formula	symmetry	system	method	remark	result
MnVS4	Cmmm	-	revPBE	doubtful: it includes the strain energy of another functional's geometry	formation energy -0.4 eV per atom
Cd3PbSe2Te2	Pm	-	PBE	-	lattice constant a 7.827 Å; lattice constant b 4.600 Å; lattice constant c 15.79 Å; density 5.634 g/cm³; mean distance to the nearest neighbour 2.771 Å; β of the conventional cell 96.75 °
GeSi2C2Sn	P3m1	under biaxial strain of +2.25% in the (0001) plane	SCAN	doubtful	density of states within about 0.4 eV of the Fermi level 0.079 states/eV per atom
Zn2Mg2S3Se	Pm	-	r²SCAN+D3(BJ)	doubtful: it includes the strain energy of another functional's geometry	formation energy -1.3 eV per atom
Na5In3O4	Pmm2	-	r2SCAN	doubtful	density of states within about 0.4 eV of the Fermi level 0.116 states/eV per atom
SnTi6Sb	P-6m2	under 7.5 GPa pressure	MACE-MPA-0 (machine-learned potential)	-	volume 17 Å³ per atom
CuCoSi2	Pmc21	-	rSCAN	-	density of states within about 0.2 eV of the Fermi level 0.281 states/eV per atom
TaNb2VO8	Cmm2	-	PET-OMat-S (machine-learned potential)	-	bulk modulus 180 GPa
PdTeSe	P3m1	-	PBE	doubtful	mean Fermi velocity 5.996 10⁵ m/s
ordered InP0.25Sb0.75	Cm	-	PET-OMAD-S (machine-learned potential)	-	shear modulus (Hill average) 19.40 GPa; Young's modulus (Hill average) 51.00 GPa; Poisson's ratio (Hill average) 0.314; Vickers hardness (empirical estimate) 2.929 GPa; longitudinal speed of sound in a polycrystal 3.598 km/s; transverse speed of sound in a polycrystal 1.872 km/s
ordered FeS0.5Te0.5	P-6m2	-	SevenNet-l3i5 (machine-learned potential)	doubtful: it relaxed to a cell whose proportions differ from the given one's by over 8%	lowest optical phonon at the zone centre (negative if imaginary) -92.07 cm⁻¹
TaBiPb2O6	Amm2	under biaxial strain of -0.75% in the (001) plane	HSE06@PBE	-	theoretical smallest direct gap 2.644 eV
SnCSi	P3m1	-	PBE	-	formation energy 0.6 eV per atom
BiSbAs2O10	P-1	-	PBE	-	hole mass (harmonic mean over directions) 2.511 m_e
Cu2NiO4	I41/a	-	PET-MAD-S 1.6 (machine-learned potential)	-	volume 10 Å³ per atom
MgCdSnGeO6	R3	-1% uniaxial strain along [1-100]	HSE06@PBE	-	theoretical smallest direct gap 3.252 eV